Calculated properties

KNaS (Pnma), Se substituting for S, 1 in 8
functional: DFT-r2SCAN
ΔE_sub: 0.02 eV

wurtzite CuH, Pb substituting for Cu, site fraction 1/18
functional: PET-OMAD-S (machine-learned potential)
ΔE_sub: 1.17 eV

AlB2-type ZrB2, Ru substituting for Zr, site fraction 1/8
functional: DFT (LDA)
remark: doubtful: it includes the strain energy of another functional's geometry
ΔE_sub: 4.11 eV

orthorhombic TaPd2 (Immm, No. 71), Ni substituting for Pd, site fraction 1/18
functional: optPBE-vdW
remark: doubtful: it includes the strain energy of another functional's geometry
ΔE_sub: 0.41 eV

Pd8Zn2Se (P4/mmm), Br substituting for Se, 1 in 4
functional: DFT (LDA)
remark: doubtful: it includes the strain energy of another functional's geometry
ΔE_sub: 1.27 eV

Y5Si3 (P63/mcm), Pt substituting for Si, 1 in 12
functional: r²SCAN+SOC
ΔE_sub: -0.25 eV

delafossite AgAlO2 (R-3m, No. 166), P substituting for Al, site fraction 1/7
functional: DFT-PBEsol
ΔE_sub: 4.70 eV

orthorhombic CaCuSn (Pnma, No. 62), As substituting for Sn, site fraction 1/8
functional: r²SCAN+SOC
remark: doubtful: it includes the strain energy of another functional's geometry
ΔE_sub: -0.87 eV

SnSi3CGe3 (Pm), P substituting for Ge (site 3 of 6), 1 in 12
functional: DFT-r2SCAN
ΔE_sub: -0.11 eV

HfTiSe2Te2 (P3m1), Sb substituting for Te (site 1 of 4), 1 in 12
functional: SevenNet-l3i5 (machine-learned potential)
remark: doubtful: it includes the strain energy of another functional's geometry
ΔE_sub: 1.05 eV

orthorhombic Na2ZnSn2S6 (Fdd2, No. 43), Hg substituting for Na, site fraction 1/8
functional: DFT-PBEsol
ΔE_sub: 2.83 eV

tetragonal YC2 (I4/mmm, No. 139), B substituting for C, site fraction 1/16
functional: PET-MAD-S 1.6 (machine-learned potential)
ΔE_sub: 0.65 eV